First-principles data

Crystal	Space group	System	Functional	Remark	Electron effective mass m* [m0]
Hf2 S5 Se1 Ti1	Cm	-	r2SCAN+rVV10	doubtful	0.68
Ba3 O4 Sr1	Amm2	-	r2SCAN	-	0.46
InGaSe2	C2/m	sheet, 2 layers	PBEsol+D3	-	0.14
Be3HgMg2Te6	Cm	-	r2SCAN	doubtful	0.45
Cu2Bi2O2SSe	P4mm	-	rVV10	-	0.20
At3 La1	Cmcm	2D sheet, 2 layers thick	r2SCAN+D4	-	1.33
Li2BaCaP2	P-3m1	-	HSE06	-	0.47
In2 Mn1 O8 Te1	Cmmm	-	PBEsol	doubtful: the gap is so narrow that the bands may be inverted	0.87
Ga1 In4 P4 Sb1	Imm2	-	HSE06	-	0.08
Cu2 O4 Sc1 Y1	P-3m1	-	optPBE-vdW	-	1.01
Cs1 Na1 Po1	P4/nmm	-	r2SCAN	-	0.20
Cd1 P1 S1 Se2	C2/m	-	HSE06+D3	-	0.24